Calculated properties

| crystal | symmetry | theory | result |
|---|---|---|---|
| In4Sb3Se | I-42m, No. 121 | GAM | calculated band gap 0.00 eV |
| Na2LaInTe4 | P2/m | MVS | calculated smallest direct gap 1.002 eV |